| Formula | Case | Method | Distance from Sn to O (the 6 nearest O) [Å] | Stretching force constant between Sn and O (the 6 nearest O) [eV/Å²] |
|---|---|---|---|---|
| rocksalt MgO | Sn_Mg defect, in the q = +2 charge state | GGA-PBEsol | 2.07 | 7.9 |